PET-OMat-S (machine-learned potential) run on trigonal Zr2VN3 (No. 164) finished: lowest optical phonon at the zone centre (negative if imaginary) = 134.7 cm⁻¹
MACE-MPA-0 (machine-learned potential) run on tetragonal IrPtO4 (No. 113) finished: lowest optical phonon at the zone centre (negative if imaginary) = 72.35 cm⁻¹